AMSET without the carriers' screening of phonons (r2SCAN's bands fitted to HSE06's, with spin-orbit coupling) run on Al2SbP [I-42d] finished: n-type carrier mobility at 600 K computed with AMSET = 134 cm² V⁻¹ s⁻¹, (S²σ)_max (n-type, T = 600 K, AMSET) = 29.9 μW/(cm K²), Seebeck coefficient calculated with AMSET at 600 K and an electron concentration of 10¹⁹ cm⁻³ = -354 uV/K, ZT at optimal n-type doping (T = 600 K, assumed κ_L) = 1.04, AMSET electron mobility along the second-best axis at 600 K = 151 cm² V⁻¹ s⁻¹, electron POP scattering rate at 600 K (undoped crystal) = 30.6 per ps
AMSET (on r2SCAN's bands) run on DyCu3S3 [R-3] finished: μ_e in the photodiode = 31.5 cm² V⁻¹ s⁻¹, photodiode hole mobility μ_h = 41.5 cm² V⁻¹ s⁻¹
r2SCAN+rVV10 run on KNi3S3 [P63/m] finished: total magnetic moment per atom = 0.00 μ_B/atom
r2SCAN run on BaPrBi [I4/mmm] finished: G-modulus = 16 GPa, Young modulus = 41 GPa
r2SCAN+rVV10, harmonic run on AlGe2Bi [I-42d] finished: r2SCAN wavenumber of the lowest Γ-point optical phonon (negative when imaginary) = 48 1/cm, highest Γ-point phonon frequency without LO-TO splitting (r2SCAN) = 367 1/cm, minimum r2SCAN phonon frequency at cell-doubling zone-boundary points (negative if imaginary) = 37 1/cm, largest-magnitude imaginary frequency in the r2SCAN phonon spectrum (shown as negative, 0 if none) = 0 1/cm, highest frequency in the r²SCAN phonon dispersion = 367 1/cm, r²SCAN mean phonon frequency = 173 1/cm
HSE06 run on BaCaZr2O6 [I4mm] finished: optical dielectric constant = 3.99, lowest zone-center optical phonon frequency = -130 1/cm, highest Γ-point phonon frequency including LO–TO splitting = 829 1/cm
r2SCAN+rVV10 run on InAlO2 [Pna21] finished: total magnetic moment per atom = 0.00 μ_B/atom
r2SCAN+U run on Li3CrV4O8 [C2/m] finished: formation energy per atom = -2.37 eV atom⁻¹
r2SCAN with independent particles and HSE06's gap, at long wavelengths run on Sb2S3 [Pnma] finished: static birefringence Δn (IPA) = 0.541, static refractive index in the independent-particle approximation = 3.57; vs experiment: size of the birefringence 0.22 (stibnite, single crystal, at 656 nm, difference of two measured principal indices), refractive index 3.308 (at 1550 nm, crystalline state, ellipsometry)
r2SCAN run on Ta6MoFe [I4/mmm] finished: bulk modulus K = 207 GPa
r2SCAN run on β-NaFeO2-type zinc germanium nitride finished: lattice thermal conductivity along the a axis at 300 K from the Boltzmann transport equation with r2SCAN = 62.34 W/(m·K), κ_L along b at 300 K (r2SCAN, phonon BTE) = 64.04 W/(m·K), c-axis phonon thermal conductivity κ_ph at T = 300 K (Boltzmann transport equation, r²SCAN meta-GGA) = 68.51 W/(m·K), phonon mean free path at which the normalized cumulative κ_L reaches 0.5 (BTE with r2SCAN, T = 300 K) = 461.6 nm, mean κ_lat at 300 K with no phonon–isotope scattering (r2SCAN phonon BTE) = 70.06 W/(m·K), fractional four-phonon contribution to the inverse lifetime of heat-carrying phonons at 300 K from Boltzmann transport theory at the r2SCAN level = 3.9 %
r2SCAN+rVV10 run on ScSb3Te6 [R-3m] finished: formation energy per atom = -0.45 eV atom⁻¹